First-principles data

* adsorbed NO on CH3-terminated amorphous SiO2, with 4.1 CH3 per nm² bonded to surface Si, molecularly adsorbed at 0.69 per nm²: ωB97M-V//r2SCAN+rVV10 (remark: not checked against measurements; one small patch, and a learned potential made the glass; at best metastable, as a reacted form is lower in r2SCAN+rVV10) ΔE_ads (negative means binding) -0.24 eV